Relaxed structures from a DFT study of Ru at the coincidence interface of Ir(111) with TiN(001)

They can include metastable forms and reference structures, such as a clean host or a free molecule. Learned potentials proposed many of the starting structures, and made any amorphous part.

A periodic cell (Ir95N44RuTi44), relaxed in r2SCAN with the first 38 atoms held:
184
Lattice="-2.7187 9.4178 0 -10.8748 0 0 0.2571 1.3973 22.3014" pbc="T T T"
N -5.937 3.401 18.472
N -7.629 5.966 18.516
N -6.96 10.257 18.512
N -11.836 6.86 18.606
N -2.69 9.404 18.612
N -8.371 1.734 18.723
N -9.361 8.602 18.7
Ti -6.284 1.342 18.767
Ti -10.405 1.964 18.813
N -1.811 2.458 18.809
Ti -3.92 2.897 18.772
Ti -7.946 3.894 18.773
N -10.057 4.355 18.791
Ti -1.383 4.905 18.84
N -3.48 5.051 18.765
Ti -5.589 5.459 18.767
Ti -9.641 6.406 18.839
Ti -3.129 7.415 18.84
N -5.197 7.61 18.753
Ti -7.311 8.134 18.844
Ti -11.398 8.884 18.81
Ti -4.929 9.83 18.854
Ir -3.888 4.589 20.838
Ir -7.953 2.192 20.867
Ir -2.466 2.212 20.887
Ir -9.377 4.56 20.905
Ir -5.247 6.966 20.889
Ir -9.305 9.245 20.907
Ir -5.199 2.216 21.119
Ir -6.604 4.586 21.119
Ir -7.972 6.931 21.127
Ir -6.56 9.273 21.144
Ir -10.712 6.916 21.18
Ir -2.5 6.92 21.243
Ir -12.048 9.262 21.243
Ir -3.856 9.263 21.194
Ir -10.679 2.202 21.27
Ir -1.155 4.558 21.277
Ir -9.618 9.414 0.934
Ir -8.266 2.354 0.95
Ir -5.509 2.383 0.982
Ir -2.812 2.361 1.041
Ir -9.616 4.712 1.038
Ir -6.867 4.726 0.994
Ir -4.177 4.73 1.011
Ir -8.25 7.072 1.013
Ir -5.515 7.097 1.042
Ir -6.869 9.465 1.007
Ir -10.938 2.376 1.126
Ir -1.427 4.711 1.141
Ir -10.953 7.092 1.09
Ir -2.787 7.062 1.134
Ir -12.306 9.449 1.109
Ir -4.159 9.428 1.094
Ir -6.883 1.583 3.207
Ir -4.185 1.585 3.236
Ir -8.229 3.936 3.22
Ir -5.535 3.935 3.215
Ir -6.889 6.294 3.215
Ir -8.248 8.653 3.205
Ir -9.57 1.595 3.296
Ir -1.443 1.581 3.266
Ir -10.926 3.945 3.312
Ir -2.82 3.929 3.262
Ir -12.292 6.292 3.298
Ir -9.585 6.301 3.266
Ir -4.184 6.283 3.26
Ir -5.542 8.648 3.252
Ir -2.787 8.647 3.281
Ir -10.938 8.658 3.277
Ir -2.809 0.799 5.434
Ir -4.18 3.154 5.449
Ir -2.793 5.507 5.444
Ir -4.16 7.857 5.433
Ir -10.941 0.808 5.475
Ir -8.226 0.803 5.526
Ir -5.55 0.809 5.467
Ir -9.577 3.159 5.519
Ir -6.897 3.152 5.481
Ir -1.435 3.16 5.461
Ir -10.936 5.522 5.529
Ir -8.249 5.505 5.496
Ir -5.549 5.507 5.451
Ir -12.3 7.876 5.5
Ir -9.599 7.865 5.51
Ir -6.909 7.871 5.453
Ir -2.8 2.366 7.622
Ir -4.165 4.733 7.616
Ir -5.539 7.093 7.614
Ir -2.802 7.075 7.637
Ir -4.166 9.42 7.616
Ir -6.897 9.459 7.625
Ir -10.952 2.382 7.66
Ir -5.533 2.384 7.682
Ir -6.891 4.719 7.692
Ir -1.441 4.728 7.654
Ir -8.255 7.065 7.718
Ir -12.312 9.438 7.714
Ir -8.21 2.373 7.822
Ir -9.568 4.738 7.822
Ir -10.942 7.094 7.813
Ir -9.597 9.428 7.771
Ir -4.141 1.57 9.835
Ir -1.437 1.578 9.836
Ir -2.791 3.934 9.835
Ir -4.183 6.289 9.825
Ir -5.561 8.633 9.815
Ir -9.651 1.555 9.908
Ir -11.015 3.913 9.871
Ir -5.485 3.947 9.851
Ir -6.867 6.295 9.86
Ir -1.523 6.264 9.866
Ir -8.23 8.633 9.902
Ir -2.875 8.64 9.854
Ir -6.825 1.544 10.186
Ir -8.261 3.91 10.245
Ir -11.048 8.635 10.188
Ru -9.638 6.289 10.277
Ti -1.739 2.672 12.139
Ti -3.434 5.126 12.107
Ti -5.126 7.57 12.12
Ti -6.8 10.093 12.244
N -6.328 1.283 12.316
Ti -8.466 1.723 12.277
Ti -5.843 3.331 12.274
Ti -10.19 4.256 12.289
Ti -7.617 5.976 12.289
Ti -11.912 6.866 12.296
Ti -9.362 8.542 12.265
N -11.467 8.953 12.333
Ti -2.791 9.547 12.267
N -8.045 3.845 12.37
N -9.743 6.396 12.373
N -7.224 8.052 12.522
N -4.798 9.819 12.54
N -10.558 2.196 12.563
N -3.81 3.004 12.555
N -1.375 4.704 12.6
N -5.51 5.535 12.557
N -3.079 7.221 12.573
Ti -6.305 1.263 14.435
N -8.406 1.702 14.448
N -5.921 3.399 14.43
N -7.646 5.96 14.449
Ti -9.754 6.412 14.442
N -9.381 8.548 14.435
N -6.904 10.245 14.432
Ti -10.527 2.12 14.538
Ti -3.762 2.94 14.471
Ti -8.057 3.848 14.455
N -10.132 4.285 14.526
Ti -1.358 4.737 14.542
Ti -5.515 5.503 14.474
N -11.856 6.84 14.475
Ti -3.091 7.306 14.495
N -5.164 7.678 14.549
Ti -7.257 8.109 14.466
Ti -11.49 8.969 14.476
N -2.709 9.411 14.467
Ti -4.802 9.833 14.498
N -1.732 2.549 14.585
N -3.445 5.11 14.591
Ti -5.924 3.376 16.539
N -6.306 1.27 16.568
Ti -8.39 1.691 16.576
N -3.818 2.975 16.634
N -8.035 3.834 16.577
N -5.537 5.549 16.632
Ti -7.663 6.027 16.577
N -9.742 6.425 16.604
Ti -11.822 6.878 16.612
N -7.278 8.11 16.631
Ti -9.371 8.584 16.567
N -11.466 8.987 16.61
Ti -2.726 9.406 16.621
Ti -6.913 10.2 16.578
N -10.506 2.146 16.699
Ti -1.722 2.559 16.745
Ti -10.133 4.254 16.683
N -1.344 4.681 16.721
Ti -3.444 5.131 16.69
N -3.09 7.255 16.68
Ti -5.183 7.665 16.66
N -4.819 9.809 16.671

A periodic cell (Ir95N44RuTi44), relaxed in r2SCAN with the first 38 atoms held:
184
Lattice="-2.7187 9.4178 0 -10.8748 0 0 0.2571 1.3973 22.3014" pbc="T T T"
N -5.937 3.401 18.472
N -7.629 5.966 18.516
N -6.96 10.257 18.512
N -11.836 6.86 18.606
N -2.69 9.404 18.612
N -8.371 1.734 18.723
N -9.361 8.602 18.7
Ti -6.284 1.342 18.767
Ti -10.405 1.964 18.813
N -1.811 2.458 18.809
Ti -3.92 2.897 18.772
Ti -7.946 3.894 18.773
N -10.057 4.355 18.791
Ti -1.383 4.905 18.84
N -3.48 5.051 18.765
Ti -5.589 5.459 18.767
Ti -9.641 6.406 18.839
Ti -3.129 7.415 18.84
N -5.197 7.61 18.753
Ti -7.311 8.134 18.844
Ti -11.398 8.884 18.81
Ti -4.929 9.83 18.854
Ir -3.888 4.589 20.838
Ir -7.953 2.192 20.867
Ir -2.466 2.212 20.887
Ir -9.377 4.56 20.905
Ir -5.247 6.966 20.889
Ir -9.305 9.245 20.907
Ir -5.199 2.216 21.119
Ir -6.604 4.586 21.119
Ir -7.972 6.931 21.127
Ir -6.56 9.273 21.144
Ir -10.712 6.916 21.18
Ir -2.5 6.92 21.243
Ir -12.048 9.262 21.243
Ir -3.856 9.263 21.194
Ir -10.679 2.202 21.27
Ir -1.155 4.558 21.277
Ir -8.266 2.352 0.95
Ir -9.617 9.412 0.935
Ir -5.509 2.382 0.981
Ir -2.812 2.359 1.042
Ir -9.616 4.71 1.038
Ir -6.867 4.725 0.994
Ir -4.177 4.728 1.011
Ir -8.249 7.07 1.013
Ir -5.515 7.095 1.042
Ir -6.869 9.463 1.007
Ir -10.939 2.374 1.127
Ir -1.426 4.709 1.142
Ir -10.953 7.091 1.091
Ir -2.787 7.059 1.135
Ir -12.306 9.447 1.109
Ir -4.158 9.427 1.093
Ir -6.883 1.58 3.207
Ir -4.185 1.582 3.236
Ir -8.229 3.933 3.221
Ir -5.535 3.932 3.215
Ir -6.888 6.29 3.215
Ir -8.247 8.649 3.205
Ir -9.57 1.592 3.296
Ir -1.443 1.577 3.267
Ir -10.926 3.941 3.312
Ir -2.82 3.926 3.262
Ir -12.291 6.289 3.298
Ir -9.584 6.297 3.265
Ir -4.183 6.28 3.259
Ir -5.542 8.644 3.253
Ir -2.787 8.644 3.281
Ir -10.938 8.655 3.278
Ir -2.809 0.795 5.435
Ir -4.181 3.15 5.45
Ir -5.546 5.503 5.448
Ir -2.794 5.501 5.443
Ir -4.159 7.852 5.434
Ir -10.94 0.804 5.475
Ir -8.225 0.796 5.521
Ir -5.55 0.805 5.466
Ir -6.897 3.147 5.481
Ir -9.575 3.157 5.524
Ir -1.434 3.156 5.461
Ir -10.938 5.517 5.525
Ir -8.247 5.498 5.497
Ir -12.297 7.869 5.504
Ir -9.598 7.861 5.511
Ir -6.91 7.863 5.456
Ir -2.8 2.361 7.623
Ir -4.166 4.727 7.616
Ir -5.536 7.087 7.614
Ir -2.805 7.067 7.636
Ir -4.163 9.416 7.617
Ir -6.896 9.454 7.623
Ir -10.951 2.375 7.66
Ir -5.533 2.38 7.68
Ir -6.896 4.706 7.7
Ir -1.438 4.722 7.656
Ir -8.247 7.06 7.711
Ir -12.311 9.435 7.712
Ir -8.207 2.371 7.829
Ir -9.567 4.73 7.822
Ir -10.945 7.09 7.803
Ir -9.597 9.424 7.779
Ir -4.142 1.559 9.831
Ir -1.433 1.574 9.837
Ir -5.483 3.94 9.846
Ir -2.789 3.927 9.839
Ir -4.184 6.284 9.823
Ir -5.558 8.63 9.816
Ir -9.643 1.555 9.904
Ir -11.008 3.894 9.871
Ir -6.861 6.282 9.86
Ir -1.528 6.26 9.87
Ir -8.222 8.625 9.91
Ir -2.874 8.633 9.857
Ir -6.829 1.547 10.189
Ir -9.636 6.262 10.248
Ir -11.048 8.641 10.185
Ru -8.238 3.896 10.275
Ti -1.741 2.672 12.138
Ti -3.436 5.126 12.108
Ti -5.127 7.571 12.121
Ti -6.804 10.097 12.244
N -6.332 1.287 12.319
Ti -8.471 1.73 12.276
Ti -5.858 3.34 12.274
Ti -10.192 4.256 12.29
Ti -7.623 5.984 12.288
Ti -11.924 6.874 12.296
Ti -9.367 8.553 12.267
N -11.472 8.955 12.331
Ti -2.794 9.549 12.265
N -8.052 3.852 12.368
N -9.746 6.404 12.374
N -7.228 8.056 12.517
N -4.802 9.821 12.54
N -10.562 2.197 12.568
N -3.814 3.003 12.554
N -1.378 4.706 12.598
N -5.514 5.536 12.558
N -3.082 7.223 12.573
Ti -6.308 1.262 14.437
N -5.923 3.402 14.431
Ti -8.059 3.853 14.432
N -7.65 5.965 14.448
N -9.384 8.55 14.433
N -6.906 10.247 14.432
N -8.409 1.705 14.451
Ti -10.531 2.12 14.54
Ti -3.765 2.943 14.468
N -10.134 4.288 14.526
Ti -1.359 4.74 14.539
Ti -5.514 5.51 14.474
Ti -9.76 6.417 14.465
N -11.859 6.842 14.473
Ti -3.092 7.308 14.499
N -5.167 7.679 14.548
Ti -7.263 8.108 14.465
Ti -11.493 8.968 14.476
N -2.711 9.412 14.467
Ti -4.805 9.833 14.498
N -1.735 2.551 14.586
N -3.447 5.112 14.59
Ti -5.929 3.377 16.539
N -6.307 1.272 16.569
Ti -8.392 1.695 16.578
N -3.819 2.976 16.634
N -8.036 3.835 16.577
N -5.539 5.55 16.631
Ti -7.662 6.024 16.577
N -9.743 6.425 16.606
Ti -11.826 6.879 16.611
N -7.279 8.111 16.63
Ti -9.372 8.587 16.565
N -11.468 8.989 16.61
Ti -2.726 9.407 16.621
Ti -6.914 10.203 16.578
N -10.507 2.147 16.7
Ti -1.723 2.56 16.745
Ti -10.132 4.254 16.683
N -1.346 4.682 16.721
Ti -3.446 5.13 16.69
N -3.092 7.256 16.681
Ti -5.185 7.667 16.66
N -4.821 9.81 16.671

A periodic cell (Ir95N44RuTi44), relaxed in r2SCAN with the first 38 atoms held:
184
Lattice="-2.7187 9.4178 0 -10.8748 0 0 0.2571 1.3973 22.3014" pbc="T T T"
N -5.937 3.401 18.472
N -7.629 5.966 18.516
N -6.96 10.257 18.512
N -11.836 6.86 18.606
N -2.69 9.404 18.612
N -8.371 1.734 18.723
N -9.361 8.602 18.7
Ti -6.284 1.342 18.767
Ti -10.405 1.964 18.813
N -1.811 2.458 18.809
Ti -3.92 2.897 18.772
Ti -7.946 3.894 18.773
N -10.057 4.355 18.791
Ti -1.383 4.905 18.84
N -3.48 5.051 18.765
Ti -5.589 5.459 18.767
Ti -9.641 6.406 18.839
Ti -3.129 7.415 18.84
N -5.197 7.61 18.753
Ti -7.311 8.134 18.844
Ti -11.398 8.884 18.81
Ti -4.929 9.83 18.854
Ir -3.888 4.589 20.838
Ir -7.953 2.192 20.867
Ir -2.466 2.212 20.887
Ir -9.377 4.56 20.905
Ir -5.247 6.966 20.889
Ir -9.305 9.245 20.907
Ir -5.199 2.216 21.119
Ir -6.604 4.586 21.119
Ir -7.972 6.931 21.127
Ir -6.56 9.273 21.144
Ir -10.712 6.916 21.18
Ir -2.5 6.92 21.243
Ir -12.048 9.262 21.243
Ir -3.856 9.263 21.194
Ir -10.679 2.202 21.27
Ir -1.155 4.558 21.277
Ir -8.267 2.351 0.949
Ir -9.618 9.412 0.935
Ir -5.51 2.381 0.982
Ir -2.813 2.358 1.041
Ir -9.617 4.711 1.04
Ir -6.868 4.724 0.994
Ir -4.178 4.728 1.01
Ir -8.25 7.069 1.014
Ir -5.516 7.094 1.042
Ir -6.87 9.462 1.006
Ir -10.939 2.373 1.127
Ir -1.428 4.707 1.143
Ir -10.954 7.09 1.09
Ir -2.788 7.059 1.134
Ir -12.307 9.446 1.109
Ir -4.16 9.426 1.093
Ir -6.884 1.579 3.208
Ir -4.187 1.581 3.236
Ir -8.23 3.931 3.22
Ir -5.536 3.93 3.214
Ir -6.89 6.289 3.216
Ir -8.249 8.649 3.206
Ir -9.572 1.59 3.296
Ir -1.445 1.576 3.267
Ir -10.927 3.941 3.313
Ir -2.822 3.925 3.261
Ir -12.294 6.289 3.298
Ir -9.586 6.297 3.267
Ir -4.185 6.279 3.26
Ir -5.544 8.643 3.253
Ir -2.788 8.643 3.282
Ir -10.94 8.654 3.278
Ir -2.813 0.794 5.435
Ir -4.182 3.149 5.448
Ir -2.796 5.5 5.444
Ir -4.162 7.851 5.434
Ir -10.943 0.803 5.474
Ir -8.226 0.797 5.526
Ir -5.553 0.803 5.468
Ir -6.899 3.144 5.481
Ir -9.581 3.158 5.518
Ir -1.438 3.154 5.459
Ir -10.938 5.515 5.532
Ir -8.249 5.498 5.496
Ir -5.55 5.499 5.451
Ir -12.299 7.869 5.503
Ir -9.6 7.858 5.508
Ir -6.914 7.864 5.457
Ir -2.805 2.359 7.623
Ir -4.169 4.723 7.618
Ir -5.538 7.087 7.612
Ir -2.806 7.067 7.637
Ir -4.167 9.415 7.617
Ir -6.9 9.454 7.623
Ir -10.954 2.373 7.66
Ir -5.544 2.371 7.692
Ir -6.892 4.706 7.692
Ir -1.446 4.719 7.653
Ir -8.252 7.065 7.717
Ir -12.314 9.434 7.708
Ir -8.215 2.368 7.819
Ir -9.572 4.731 7.817
Ir -10.949 7.09 7.803
Ir -9.604 9.431 7.798
Ir -4.141 1.558 9.827
Ir -1.434 1.571 9.84
Ir -5.49 3.931 9.846
Ir -2.792 3.925 9.836
Ir -4.185 6.286 9.825
Ir -5.559 8.622 9.813
Ir -9.643 1.54 9.9
Ir -11.021 3.895 9.874
Ir -6.854 6.279 9.865
Ir -1.533 6.255 9.872
Ir -8.226 8.634 9.912
Ir -2.871 8.634 9.854
Ru -6.797 1.533 10.23
Ir -8.245 3.88 10.242
Ir -9.646 6.273 10.246
Ir -11.037 8.647 10.183
Ti -1.739 2.675 12.139
Ti -3.433 5.128 12.107
Ti -5.128 7.57 12.123
Ti -6.806 10.096 12.238
N -6.336 1.292 12.327
Ti -8.462 1.728 12.263
Ti -5.849 3.347 12.281
Ti -10.195 4.257 12.284
Ti -7.624 5.988 12.286
Ti -11.924 6.873 12.297
Ti -9.368 8.556 12.264
N -11.472 8.952 12.33
Ti -2.793 9.551 12.259
N -8.05 3.854 12.368
N -9.743 6.404 12.373
N -7.229 8.056 12.517
N -4.804 9.819 12.54
N -10.56 2.2 12.564
N -3.814 3.008 12.555
N -1.375 4.706 12.599
N -5.511 5.533 12.558
N -3.081 7.224 12.573
Ti -6.305 1.268 14.415
N -5.924 3.404 14.433
N -7.649 5.964 14.446
N -9.383 8.553 14.435
N -6.905 10.249 14.431
N -8.406 1.705 14.452
Ti -10.53 2.124 14.537
Ti -3.759 2.942 14.47
Ti -8.06 3.853 14.455
N -10.134 4.288 14.524
Ti -1.357 4.743 14.541
Ti -5.517 5.512 14.474
Ti -9.758 6.41 14.465
N -11.858 6.843 14.473
Ti -3.091 7.307 14.498
N -5.166 7.679 14.547
Ti -7.264 8.111 14.467
Ti -11.491 8.97 14.477
N -2.71 9.413 14.466
Ti -4.801 9.832 14.495
N -1.733 2.55 14.584
N -3.445 5.113 14.591
Ti -5.923 3.378 16.54
N -6.307 1.272 16.564
Ti -8.391 1.692 16.579
N -3.819 2.976 16.633
N -8.036 3.835 16.577
N -5.537 5.55 16.632
Ti -7.661 6.03 16.576
N -9.742 6.427 16.606
Ti -11.824 6.882 16.611
N -7.278 8.112 16.631
Ti -9.372 8.584 16.566
N -11.467 8.989 16.611
Ti -2.725 9.408 16.622
Ti -6.912 10.2 16.579
N -10.505 2.147 16.698
Ti -1.723 2.56 16.745
Ti -10.133 4.255 16.683
N -1.346 4.682 16.722
Ti -3.445 5.132 16.689
N -3.091 7.257 16.681
Ti -5.185 7.668 16.659
N -4.821 9.81 16.67

A periodic cell (Ir95N44RuTi44), relaxed in r2SCAN with the first 38 atoms held:
184
Lattice="-2.7187 9.4178 0 -10.8748 0 0 0.2571 1.3973 22.3014" pbc="T T T"
N -5.937 3.401 18.472
N -7.629 5.966 18.516
N -6.96 10.257 18.512
N -11.836 6.86 18.606
N -2.69 9.404 18.612
N -8.371 1.734 18.723
N -9.361 8.602 18.7
Ti -6.284 1.342 18.767
Ti -10.405 1.964 18.813
N -1.811 2.458 18.809
Ti -3.92 2.897 18.772
Ti -7.946 3.894 18.773
N -10.057 4.355 18.791
Ti -1.383 4.905 18.84
N -3.48 5.051 18.765
Ti -5.589 5.459 18.767
Ti -9.641 6.406 18.839
Ti -3.129 7.415 18.84
N -5.197 7.61 18.753
Ti -7.311 8.134 18.844
Ti -11.398 8.884 18.81
Ti -4.929 9.83 18.854
Ir -3.888 4.589 20.838
Ir -7.953 2.192 20.867
Ir -2.466 2.212 20.887
Ir -9.377 4.56 20.905
Ir -5.247 6.966 20.889
Ir -9.305 9.245 20.907
Ir -5.199 2.216 21.119
Ir -6.604 4.586 21.119
Ir -7.972 6.931 21.127
Ir -6.56 9.273 21.144
Ir -10.712 6.916 21.18
Ir -2.5 6.92 21.243
Ir -12.048 9.262 21.243
Ir -3.856 9.263 21.194
Ir -10.679 2.202 21.27
Ir -1.155 4.558 21.277
Ir -8.268 2.354 0.949
Ir -9.619 9.414 0.935
Ir -5.51 2.384 0.982
Ir -2.813 2.361 1.043
Ir -9.617 4.712 1.039
Ir -6.868 4.726 0.995
Ir -4.178 4.731 1.011
Ir -8.25 7.072 1.012
Ir -5.516 7.097 1.042
Ir -6.87 9.464 1.007
Ir -10.939 2.376 1.128
Ir -1.427 4.711 1.142
Ir -10.954 7.092 1.09
Ir -2.788 7.062 1.133
Ir -12.307 9.448 1.109
Ir -4.159 9.429 1.094
Ir -6.885 1.583 3.206
Ir -4.187 1.586 3.235
Ir -8.231 3.936 3.22
Ir -5.537 3.935 3.215
Ir -6.89 6.294 3.215
Ir -8.249 8.653 3.205
Ir -9.571 1.594 3.296
Ir -1.445 1.58 3.266
Ir -10.927 3.944 3.313
Ir -2.823 3.93 3.261
Ir -12.294 6.293 3.298
Ir -9.586 6.301 3.265
Ir -4.185 6.283 3.259
Ir -5.544 8.647 3.253
Ir -2.788 8.646 3.282
Ir -10.94 8.658 3.279
Ir -2.811 0.799 5.433
Ir -4.182 3.153 5.449
Ir -2.795 5.507 5.444
Ir -4.161 7.858 5.434
Ir -10.944 0.81 5.473
Ir -8.227 0.803 5.527
Ir -5.55 0.811 5.462
Ir -9.578 3.16 5.526
Ir -6.899 3.151 5.481
Ir -1.437 3.159 5.46
Ir -10.938 5.517 5.525
Ir -8.25 5.505 5.495
Ir -5.55 5.506 5.45
Ir -12.298 7.875 5.504
Ir -9.601 7.867 5.512
Ir -6.914 7.869 5.456
Ir -2.803 2.364 7.621
Ir -4.165 4.731 7.614
Ir -5.538 7.094 7.612
Ir -2.805 7.074 7.634
Ir -4.165 9.421 7.617
Ir -6.901 9.46 7.622
Ir -10.954 2.378 7.664
Ir -5.535 2.383 7.682
Ir -6.892 4.716 7.692
Ir -1.443 4.73 7.655
Ir -8.252 7.071 7.713
Ir -12.306 9.433 7.724
Ir -8.211 2.37 7.819
Ir -9.571 4.736 7.817
Ir -10.946 7.097 7.813
Ir -9.604 9.428 7.784
Ir -4.146 1.565 9.832
Ir -1.439 1.579 9.836
Ir -2.795 3.931 9.836
Ir -4.188 6.289 9.821
Ir -5.563 8.633 9.816
Ir -2.876 8.637 9.85
Ir -9.65 1.545 9.904
Ir -11.025 3.907 9.876
Ir -5.483 3.952 9.851
Ir -6.861 6.294 9.864
Ir -1.53 6.274 9.865
Ir -8.236 8.638 9.906
Ir -6.83 1.54 10.192
Ir -8.252 3.898 10.243
Ir -9.657 6.29 10.245
Ru -11.067 8.651 10.217
Ti -1.738 2.672 12.141
Ti -3.436 5.126 12.106
Ti -5.128 7.568 12.121
Ti -6.802 10.094 12.243
N -6.329 1.287 12.318
Ti -8.47 1.717 12.274
Ti -5.846 3.335 12.276
Ti -10.192 4.252 12.286
Ti -7.62 5.979 12.285
Ti -11.919 6.869 12.297
Ti -9.373 8.548 12.254
N -11.471 8.95 12.34
Ti -2.787 9.546 12.252
N -8.049 3.847 12.368
N -9.742 6.398 12.373
N -7.229 8.055 12.517
N -4.799 9.82 12.54
N -10.558 2.197 12.564
N -3.813 3.003 12.555
N -1.377 4.706 12.599
N -5.513 5.536 12.558
N -3.082 7.221 12.573
Ti -6.308 1.262 14.436
N -8.408 1.702 14.449
N -5.923 3.4 14.429
N -7.648 5.962 14.445
N -9.385 8.549 14.436
N -6.905 10.245 14.43
Ti -10.526 2.119 14.539
Ti -3.763 2.943 14.47
Ti -8.06 3.853 14.453
N -10.134 4.286 14.524
Ti -1.357 4.737 14.54
Ti -5.518 5.503 14.474
Ti -9.758 6.414 14.466
N -11.859 6.84 14.475
Ti -3.094 7.307 14.497
N -5.167 7.678 14.547
Ti -7.259 8.105 14.463
Ti -11.494 8.967 14.459
N -2.71 9.41 14.468
Ti -4.805 9.833 14.495
N -1.734 2.55 14.584
N -3.446 5.11 14.591
Ti -5.926 3.374 16.538
N -6.307 1.271 16.568
Ti -8.391 1.692 16.577
N -3.819 2.975 16.634
N -8.036 3.834 16.577
N -5.537 5.549 16.632
Ti -7.662 6.028 16.576
N -9.743 6.425 16.605
Ti -11.825 6.879 16.612
N -7.28 8.111 16.63
Ti -9.371 8.587 16.567
N -11.468 8.987 16.607
Ti -2.728 9.407 16.623
Ti -6.914 10.2 16.578
N -10.507 2.145 16.7
Ti -1.722 2.559 16.744
Ti -10.133 4.253 16.682
N -1.346 4.681 16.721
Ti -3.446 5.131 16.689
N -3.091 7.256 16.68
Ti -5.183 7.665 16.66
N -4.82 9.809 16.67

A periodic cell (Ir95N44RuTi44), relaxed in r2SCAN with the first 38 atoms held:
184
Lattice="-2.7187 9.4178 0 -10.8748 0 0 0.2571 1.3973 22.3014" pbc="T T T"
N -5.937 3.401 18.472
N -7.629 5.966 18.516
N -6.96 10.257 18.512
N -11.836 6.86 18.606
N -2.69 9.404 18.612
N -8.371 1.734 18.723
N -9.361 8.602 18.7
Ti -6.284 1.342 18.767
Ti -10.405 1.964 18.813
N -1.811 2.458 18.809
Ti -3.92 2.897 18.772
Ti -7.946 3.894 18.773
N -10.057 4.355 18.791
Ti -1.383 4.905 18.84
N -3.48 5.051 18.765
Ti -5.589 5.459 18.767
Ti -9.641 6.406 18.839
Ti -3.129 7.415 18.84
N -5.197 7.61 18.753
Ti -7.311 8.134 18.844
Ti -11.398 8.884 18.81
Ti -4.929 9.83 18.854
Ir -3.888 4.589 20.838
Ir -7.953 2.192 20.867
Ir -2.466 2.212 20.887
Ir -9.377 4.56 20.905
Ir -5.247 6.966 20.889
Ir -9.305 9.245 20.907
Ir -5.199 2.216 21.119
Ir -6.604 4.586 21.119
Ir -7.972 6.931 21.127
Ir -6.56 9.273 21.144
Ir -10.712 6.916 21.18
Ir -2.5 6.92 21.243
Ir -12.048 9.262 21.243
Ir -3.856 9.263 21.194
Ir -10.679 2.202 21.27
Ir -1.155 4.558 21.277
Ir -8.269 2.351 0.95
Ir -9.62 9.412 0.934
Ir -5.512 2.381 0.982
Ir -2.814 2.358 1.041
Ir -9.619 4.709 1.038
Ir -6.869 4.724 0.995
Ir -4.18 4.728 1.01
Ir -8.252 7.069 1.013
Ir -5.517 7.095 1.042
Ir -6.872 9.462 1.007
Ir -10.941 2.373 1.129
Ir -1.428 4.708 1.142
Ir -10.956 7.09 1.091
Ir -2.789 7.059 1.134
Ir -12.309 9.447 1.11
Ir -4.161 9.427 1.093
Ir -6.888 1.58 3.207
Ir -4.187 1.582 3.236
Ir -8.231 3.933 3.214
Ir -5.538 3.93 3.215
Ir -6.892 6.29 3.215
Ir -8.251 8.649 3.204
Ir -9.575 1.592 3.299
Ir -1.446 1.578 3.269
Ir -10.93 3.939 3.315
Ir -2.826 3.927 3.258
Ir -12.296 6.287 3.3
Ir -9.589 6.296 3.266
Ir -4.186 6.28 3.26
Ir -5.544 8.644 3.253
Ir -2.791 8.64 3.279
Ir -10.943 8.655 3.279
Ir -2.812 0.794 5.434
Ir -4.182 3.147 5.45
Ir -5.552 5.499 5.449
Ir -2.796 5.499 5.445
Ir -4.163 7.853 5.435
Ir -10.944 0.812 5.485
Ir -8.231 0.8 5.527
Ir -5.556 0.804 5.465
Ir -6.904 3.147 5.477
Ir -1.43 3.149 5.473
Ir -9.588 3.153 5.539
Ir -10.941 5.514 5.531
Ir -8.254 5.497 5.493
Ir -12.303 7.869 5.504
Ir -9.604 7.861 5.511
Ir -6.915 7.864 5.455
Ir -2.796 2.356 7.623
Ir -4.168 4.723 7.614
Ir -5.543 7.082 7.609
Ir -2.813 7.073 7.635
Ir -4.166 9.423 7.616
Ir -6.901 9.454 7.619
Ru -10.964 2.371 7.667
Ir -5.54 2.377 7.678
Ir -6.897 4.709 7.689
Ir -1.443 4.711 7.655
Ir -8.252 7.066 7.71
Ir -12.326 9.44 7.708
Ir -8.227 2.37 7.819
Ir -9.581 4.72 7.814
Ir -10.95 7.083 7.803
Ir -9.606 9.424 7.776
Ir -4.15 1.556 9.829
Ir -1.442 1.57 9.835
Ir -5.49 3.937 9.848
Ir -2.797 3.924 9.834
Ir -4.192 6.282 9.82
Ir -5.568 8.623 9.808
Ir -9.663 1.541 9.898
Ir -11.031 3.89 9.869
Ir -6.865 6.284 9.862
Ir -1.539 6.26 9.867
Ir -8.231 8.629 9.909
Ir -2.884 8.636 9.856
Ir -6.834 1.538 10.182
Ir -8.266 3.887 10.243
Ir -9.655 6.268 10.24
Ir -11.055 8.635 10.179
Ti -1.736 2.677 12.142
Ti -3.433 5.128 12.105
Ti -5.124 7.57 12.116
Ti -6.8 10.095 12.244
N -6.33 1.288 12.318
Ti -8.469 1.73 12.283
Ti -5.845 3.334 12.276
Ti -10.191 4.255 12.289
Ti -7.621 5.984 12.283
Ti -11.919 6.87 12.296
Ti -9.368 8.554 12.266
N -11.47 8.955 12.33
Ti -2.789 9.549 12.266
N -8.046 3.851 12.368
N -9.741 6.403 12.371
N -7.226 8.056 12.517
N -4.8 9.822 12.536
N -10.556 2.198 12.561
N -3.811 3.006 12.554
N -1.374 4.708 12.596
N -5.51 5.537 12.556
N -3.08 7.223 12.572
Ti -6.306 1.263 14.437
N -8.407 1.704 14.447
N -5.922 3.402 14.43
N -7.647 5.964 14.445
N -9.382 8.55 14.432
N -6.904 10.247 14.431
Ti -10.527 2.123 14.539
Ti -3.762 2.944 14.469
Ti -8.058 3.855 14.455
N -10.133 4.288 14.522
Ti -1.357 4.739 14.54
Ti -5.516 5.507 14.472
Ti -9.757 6.415 14.466
N -11.857 6.843 14.473
Ti -3.091 7.306 14.496
N -5.166 7.68 14.548
Ti -7.261 8.106 14.465
Ti -11.492 8.968 14.475
N -2.71 9.412 14.467
Ti -4.802 9.833 14.495
N -1.732 2.551 14.583
N -3.445 5.112 14.591
Ti -5.924 3.376 16.538
N -6.306 1.272 16.569
Ti -8.391 1.694 16.575
N -3.818 2.976 16.634
N -8.035 3.835 16.578
N -5.537 5.55 16.631
Ti -7.661 6.028 16.576
N -9.742 6.425 16.606
Ti -11.825 6.878 16.61
N -7.278 8.111 16.63
Ti -9.371 8.587 16.564
N -11.467 8.988 16.61
Ti -2.726 9.407 16.621
Ti -6.912 10.201 16.577
N -10.506 2.146 16.699
Ti -1.722 2.56 16.744
Ti -10.132 4.255 16.681
N -1.345 4.682 16.721
Ti -3.445 5.132 16.689
N -3.091 7.256 16.68
Ti -5.183 7.667 16.659
N -4.82 9.81 16.67
